Calculated properties

[ωB97X-D3(BJ)] gaseous MoCl2(OEt)⁺, triplet, cation of: dichloro(ethoxo)molybdenum: zero-point vibrational energy = 1.992 eV